First-principles data

At the WC level, AlBi₂Ga (P3m1) shows a formation energy per atom of 0.1 eV/atom. According to r²SCAN, cubic perovskite NbO₃Sr (remark: doubtful: it includes the strain energy of another functional's geometry) has a formation energy per atom of -3.1 eV/atom. At the GGA-PBEsol level, O₄TiW (P2₁/c) shows a formation energy per atom of -2.5 eV/atom. According to GGA-PBEsol, Ga₅InNSb₅ (Pmm2) has a formation energy per atom of 0.1 eV/atom. According to r²SCAN, MoNb (Cmmm) has a formation energy per atom of -0.1 eV/atom. According to r²SCAN, GeO₃Zn₂ (P3m1) has a formation energy per atom of -1.2 eV/atom. According to optB88-vdW, CdMgTe₂ (P3m1) (remark: doubtful: it includes the strain energy of another functional's geometry) has a formation energy per atom of -0.7 eV/atom. According to rev-vdW-DF2, YbGePBr (R3m) has a formation energy per atom of -1.2 eV/atom. At the r²SCAN level, B₄MoTh (Cmmm) shows a formation energy per atom of -0.6 eV/atom. According to PET-OMat-S (machine-learned potential), Ag₂As₂EuK (P-3m1) has a formation energy per atom of -0.6 eV/atom. According to LDA, H₂NbSe₆Ta (R3) (remark: doubtful: it includes the strain energy of another functional's geometry) has a formation energy per atom of -0.4 eV/atom. According to GGA-PBEsol, HfO₆Pb₂Ti (P4mm) has a formation energy per atom of -2.6 eV/atom. According to r²SCAN, Li₅O₅Ta (C2/m) (remark: doubtful: it includes the strain energy of another functional's geometry) has a formation energy per atom of -2.6 eV/atom. At the r²SCAN level, AlAs₂Bi₂GaIn₂ (Pmm2) (remark: doubtful: it includes the strain energy of another functional's geometry) shows a formation energy per atom of -0.2 eV/atom. According to GGA-PBE, Hg₅Se₄Te (I-4m2) has a formation energy per atom of -0.2 eV/atom. At the GGA-PBE level, GaLaMg (P-6m2) (remark: doubtful: it includes the strain energy of another functional's geometry) shows a formation energy per atom of -0.4 eV/atom.